{"compound": "isolated Mo_ad on Cu(100) (biaxial tension, ε = 1.5%)", "method": "r²SCAN+rVV10", "remark": "this method missed its lab check on metal adatoms", "energy change on adsorbing an isolated atom on the surface (negative if bound) [eV]": -2.699}
{"compound": "one adsorbed In atom on an Ru(0001) substrate", "method": "r²SCAN+rVV10", "remark": "this method missed its lab check on metal adatoms", "energy change on adsorbing an isolated atom on the surface (negative if bound) [eV]": -3.522}